compound; case; method; remark; result
Ge-substituted 2H-MoS2 (P63/mmc, 2.08% of S replaced, N_Ge = 7.7×10²⁰ cm⁻³); bulk layered host at its undoped r2SCAN+rVV10 lattice constants, regularly spaced neutral dopants, without spin-orbit effects; TASK on r²SCAN+rVV10 geometries; not checked against measurements; "EC(doped) − EC(undoped) with the host cores aligned -0.002 eV; spectral weight retained by the conduction band edge 93 %; Ge character of the CBM 0.2 %"
4H-SiC (P63mc) with In on 0.781% of the Si sites (3.8×10²⁰ cm⁻³); periodic array of neutral dopants, site beside 4 C (hexagonal), at the undoped r2SCAN lattice, site symmetry 3m, no spin-orbit coupling; TASK on r²SCAN geometries; "not checked against measurements; another form is close in energy, and other methods may prefer it; its carriers are neither clearly free nor bound"; "EC(doped) − EC(undoped) with the host cores aligned 0.025 eV; spectral weight retained by the conduction band edge 98 %; In character of the CBM 0.5 %; Ec(minority spin) − Ec(majority spin) 0.001 eV"
Ti-substituted 2H-WS2 (P63/mmc, 4.17% of W replaced, N_Ti = 7.7×10²⁰ cm⁻³); bulk layered host at its undoped r2SCAN+rVV10 lattice constants, regularly spaced neutral dopants, without spin-orbit effects; HSE06 on r²SCAN+rVV10 geometries; not checked against measurements; "EC(doped) − EC(undoped) with the host cores aligned 0.064 eV; spectral weight retained by the conduction band edge 97 %; Ti character of the CBM 0.8 %"
4H polytype of SiC (P6₃mc) with zinc substituted for 6.25% of its silicon atoms (3.0×10²¹ dopants per cm³); ordered array of neutral impurities on hexagonal (h) sites, 4 nearest-neighbor C, pure host's r2SCAN lattice, local symmetry 3m, spin-orbit coupling neglected; LAK on r²SCAN geometries; "not checked against measurements; another form is close in energy, and other methods may prefer it; its carriers are neither clearly free nor bound"; "EC(doped) − EC(undoped) with the host cores aligned 0.268 eV; spectral weight retained by the conduction band edge 93 %; Zn character of the CBM 2.5 %; Ec(minority spin) − Ec(majority spin) 0.010 eV"